Simulation summary

RbLiHgTe2 (space group I-4m2, #119)
functional: DD-r2SCANH with spin-orbit coupling
DD-r2SCANH minimum direct gap minus fundamental gap: 0.00 eV

LiAg6Cd (space group P4/mmm, #123)
functional: r2SCAN
rigidity modulus: 23 GPa
modulus of elasticity in tension: 62 GPa

inverse Heusler Fe2CoSi (space group F-43m, #216)
functional: r2SCAN, from the optical spectrum
Drude plasma frequency: 5.28 eV

NbSeS (space group P-3m1, #164)
functional: r2SCAN+rVV10, for the best-conducting or the mean polarisation
lowest plasmon energy for the electric field along the most conductive direction or averaged over directions: 0.51 eV